- Ag₂Cu₄La₃ [C2/m, no. 12]: r²SCAN shortest Cu–Cu distance 2.45 Å, nearest-neighbour Cu–Ag distance 2.63 Å, nearest-neighbour La–Cu distance 3.08 Å
- Cu₂Pd₂Sb [R-3m, no. 166]: r²SCAN shortest Cu–Cu distance 2.58 Å, nearest-neighbour Cu–Sb distance 2.63 Å, nearest-neighbour Pd–Sb distance 2.66 Å